First-principles data

formula	symmetry	case	method	result	experiment
tetragonal ordered Mg0.8Cd0.2S	I-4m2, no. 119	-	HSE	calculated least direct gap 3.74 eV	-
trigonal Si2Te3	P-31m, no. 162	(10-12) face	r2SCAN+rVV10	work function 4.44 eV	-
rhombohedral SnIn4S8	R3m, no. 160	-	AMSET without the carriers' screening of phonons (r2SCAN's bands fitted to HSE06's, with spin-orbit coupling)	mobility of holes at 600 K by AMSET 1 cm²/(V s); peak power factor with holes at 600 K by AMSET 7.6 μW/(cm K²); Seebeck coefficient with 10¹⁹ holes per cm³ at 600 K by AMSET 607 μV/K; peak figure of merit with holes at 600 K for an assumed lattice 0.39; mobility of holes at 600 K by AMSET along the second-best axis 1 cm²/(V s); rate at which polar phonons scatter holes in the pure crystal at 600 K 372.1 per ps	-
orthorhombic Ti3Ge	Cmcm, no. 63	-	r²SCAN	bulk modulus 131 GPa	-
cubic TcTa	Pm-3m, no. 221	-	r2SCAN with the coupling to phonons	Sommerfeld coefficient γ in r2SCAN 1.12 mJ/(mol K²)	-
tetragonal ordered Ag2Te0.5Se2.5	I4/m, no. 87	-	r²SCAN	net moment 0.00 μB/atom	-
wurtzite TlAs	-	(21-30) face	r²SCAN	surface energy 0.31 J/m2	-
GaP	-	-	Boltzmann equation in the hybrid HSE06	share of the lattice thermal conductivity that is tunnelling between modes at 300 K by the Boltzmann equation in HSE06 0.38 %; ratio of the best direction's lattice thermal conductivity to the worst's at 300 K by the Boltzmann equation in HSE06 1.00; lattice thermal conductivity in its worst direction at 300 K by the Boltzmann equation in HSE06 106.38 W/(m K); mean width of the phonons, as a share of their frequency, at 300 K by the Boltzmann equation in HSE06 0.56 %; mean lattice thermal conductivity in HSE06 at 300 K 106.38 W/(m K)	thermal conductivity = 1.09 W/(cm K) (290 K, transient method)
pseudobrookite Ti2MgO5	-	temperature: 300, mass of: Mg, mass: 112.4	Boltzmann equation in the hybrid HSE06, with Mg's mass set to 112.4	share of the lattice thermal conductivity that is tunnelling between modes at 300 K by the Boltzmann equation in HSE06, with one element's mass changed 8.27 %; share of the heat-carrying phonons' scattering that is by four-phonon collisions at 300 K by the Boltzmann equation in HSE06, with one element's mass changed 6.0 %; free path beyond which half of the heat is carried at 300 K by the Boltzmann equation in HSE06, with one element's mass changed 60.3 nm; lattice thermal conductivity along a at 300 K by the Boltzmann equation in HSE06, with one element's mass changed 8.46 W/(m K); lattice thermal conductivity along b at 300 K by the Boltzmann equation in HSE06, with one element's mass changed 7.00 W/(m K); lattice thermal conductivity along c at 300 K by the Boltzmann equation in HSE06, with one element's mass changed 7.45 W/(m K)	-
PdAl	P213	-	r²SCAN	root-mean-square Fermi velocity 6.19 10⁵ m/s; plasma frequency along a 4.18 eV; plasma frequency along b 4.18 eV; plasma frequency along c 4.18 eV	-
AgRhS2	R-3m	-	r2SCAN+rVV10	density 5.99 g/cm³; energy above competing phases -5 meV/atom; cohesive energy 4.24 eV/atom	-
orthorhombic V2SrO6	Pnma, no. 62	-	r2SCAN+U	shear modulus 46 GPa; Young's modulus 116 GPa	-
tetragonal SnCaP	P4/nmm, no. 129	-	r2SCAN+rVV10	density 4.14 g/cm³; energy above competing phases -15 meV/atom; cohesive energy 3.94 eV/atom; states at Fermi level 0.23 per eV per atom	-
hexagonal WSi2	P6222	-	HSE	calculated band gap 0.43 eV	WSi2 (hexagonal, P6222): band gap = 0.4 eV (film, resistivity vs temperature)
hexagonal Bi2MnSc6	P-62m, no. 189	-	GGA-PBEsol	volume 22.1 Å³/atom	-
tetragonal ordered Mg0.2Zn0.8Se	I-4, no. 82	temperature: 600, bands: hse06, carriers: electrons, doping: 19	strained cells' stresses (r2SCAN)	longitudinal modulus, as AMSET was given it 97 GPa	-
triclinic TaTiSbO6	P-1, no. 2	(-112) face	r²SCAN	surface energy 0.78 J/m2	-
tetragonal InTlTe2	I4/mcm, no. 140	(100) face	r2SCAN+rVV10	surface energy 0.31 J/m2	-
tetragonal TiMnNiO4	P4322, no. 95	-	r2SCAN+U	largest atomic moment 4.01 μB; magnetisation 0.45 T; lead of parallel spins over the best other order -35 meV per magnetic atom	-
hexagonal InSc2O	P63/mmc, no. 194	-	r²SCAN	density 5.47 g/cm³; energy above competing phases 93 meV/atom; cohesive energy 5.15 eV/atom; states at Fermi level 0.26 per eV per atom	-
orthorhombic AgPS	Pnma, no. 62	-	r2SCAN+D4	bulk modulus 64 GPa	-
monoclinic Ir2Ru3Pr8	C2/m, no. 12	-	r²SCAN	shear modulus 21 GPa; Young's modulus 56 GPa	-
tetragonal In2AuZr5	P4/mmm, no. 123	(110) face	GGA-PBEsol	surface energy 1.63 J/m2	-
cubic Co24Fe5	I-43m, no. 217	-	r2SCAN, at 300 K with vibrations	volume at 300 K with vibrations by r2SCAN 11.16 Å³ per atom	-